Simulation summary

compound & system & functional & remark & result \\
\hline
a-Si3N4 with 4.3 NH2/nm² and 4.3 NH/nm² & surface N atom (bonded to H and 2 Si, and to Al of the adsorbate; 0.9 Å below the adsorbate-free surface's top heavy atom) beside intact adsorbed AlMe2Cl, coverage 0.86 per nm² & r²SCAN+rVV10 & one small patch, and a learned potential made the glass; the surface is metastable, as it has a lower form & d(N–H) 1.03 Å; N-Si bond length (min) 1.82 Å; longest N–Si bond 1.83 Å; N(surface)-Al(adsorbate) bond distance 1.97 Å \\
ruthenium (0001) bearing a complete H adlayer in the fcc positions & N atom (in C8H25N4Ti, which has no bond to the surface; bonded to H, 2 C and Ti) of reacted Ti(NMe2)4 (turned into C8H25N4Ti (with H from the slab, with no bond to the surface)), coverage 0.99 per nm² & r²SCAN+rVV10 & other products may be lower & d(N–H) 1.04 Å; d(N–C) 1.48 Å; d(N–Ti) 2.17 Å; height above the topmost non-hydrogen atom of the adsorbate-free surface 3.5 Å \\